First-principles data

Calculations on an iron-on-hafnium substitution in hafnium zirconate (Pc) (net magnetization 5 μB (q = +1), 6 μB (q = 0)) with DD-r2SCAN (remark: the same atoms are lower as another defect; the spin is unsure; such values missed their lab check) yield an emission FWHM at 0 K for electron capture in charge state +1 of 0.60 eV.

With HISS, we obtain for Mg on Si's site next to Mg on Si's site in 4H-SiC (P63mc) (on the quasi-cubic site of Si and the quasi-cubic site of Si, net spin 2 μB at charge -2 and 1 μB at charge -3) (remark: the spin is unsure; the pair isn't bound at some charges; such values missed their lab check) an emission FWHM at 0 K for electron capture in charge state -2 of 0.47 eV and a PL FWHM (0 K, hole capture, initial charge -3) of 0.39 eV.

Calculations on a vacant oxygen site in θ-aluminium oxide (C2/m) (O site with 3 Al ligands, mean bond length 1.83 Å, net spin moment 1 μB when the charge is +1 and 0 μB when it is 0, metastable geometry at charge 0) with DFT-r2SCAN (remark: one charge is never the lowest (negative U); such values missed their lab check) yield an emission FWHM at 0 K for electron capture in charge state +1 of 0.69 eV and a PL FWHM (0 K, hole capture, initial charge 0) of 0.73 eV.

Calculations on the zirconium–sulfur complex (Zr_Si–S_O) in quartz (silicon(IV) oxide) (P3221) (μ_tot(q = +3) = 1 μB, μ_tot(q = +2) = 0 μB, q = +3 in a metastable atomic configuration) with DFT-HSE06 (remark: it has rearranged away from the named sites; an unsure charge correction; such values missed their lab check) yield an emission FWHM at 0 K for electron capture in charge state +3 of 0.66 eV.

Calculations on the sulfur–gold complex (S_Si–Au_Si) in diamond cubic elemental silicon (Fd-3m) (net magnetization 2 μB (q = +1), 1 μB (q = 0)) with HISS (remark: the spin is unsure; such values missed their lab check) yield an emission FWHM at 0 K for electron capture in charge state +1 of 0.11 eV and a PL FWHM (0 K, hole capture, initial charge 0) of 0.13 eV.

Calculations on a nitrogen interstitial in monoclinic zirconium oxide (μ_tot(q = +5) = 0 μB, μ_tot(q = +4) = 1 μB, q = +5 in a metastable atomic configuration) with DFT-HSE06 (remark: a lower electronic state was found; one charge is never the lowest (negative U); an unsure charge correction; such values missed their lab check) yield an emission FWHM at 0 K for electron capture in charge state +5 of 0.56 eV.

With HISS, we obtain for a rhodium-on-gallium substitution in β-gallia (C2/m) (6-fold O-coordinated Ga site, mean distance 2.00 Å, total magnetic moment 2 μB for q = +2 and 1 μB for q = +1) (remark: such values missed their lab check) an emission FWHM at 0 K for electron capture in charge state +2 of 0.51 eV.